Simulation summary

crystal & case & functional & remark & diffusion activation energy E$_D$ [eV] \\
\hline
additional S atom in a-Ta$_2$N & in one cell, at the highest saddle of the easiest endless path, with nearby atoms Ta 2.35, Ta 2.40, Ta 2.41, Ta 2.44, Ta 2.60, N 2.68, Ta 2.68 Å away, without zero-point energy & RPBE on rescaled r2SCAN geometries & not checked against measurements; a most stable site has a host atom moved to another place, and a lower one may have been missed; an unconverged hop may be higher; for H in metallic glasses such barriers are mostly above the measured ones; a learned potential made the glass & 2.94 \\
additional He atom in a-Ru$_{50}$Ta$_{50}$ & in a single cell, highest saddle point of the easiest unbounded migration path, Ta neighbours at 1.97, 2.08, 2.09, 2.52 Å, ZPE-uncorrected & RPBE on rescaled r2SCAN geometries & not checked against measurements; a site's energy may be too low, if the glass itself settled; for H in metallic glasses such barriers are mostly above the measured ones; a learned potential made the glass & 1.37 \\
additional Br atom in a-Ru$_{50}$Ta$_{50}$ & in one cell, at the highest saddle of the easiest endless path, with nearby atoms Ru 2.36, Ru 2.42, Ta 2.54, Ta 2.54, Ta 2.61, Ta 2.64 Å away, without zero-point energy & RPBE on rescaled r2SCAN geometries & not checked against measurements; a site's energy may be too low, if the glass itself settled; for H in metallic glasses such barriers are mostly above the measured ones; a learned potential made the glass & 2.83 \\
additional H atom in a-W$_{36}$Si$_{14}$N$_{50}$ & ensemble average over cells, no zero-point contribution & PBEsol on rescaled r2SCAN geometries & not checked against measurements; a site's energy may be too low, if the glass itself settled; for H in metallic glasses such barriers are mostly above the measured ones; a learned potential made the glass & 1.62 \\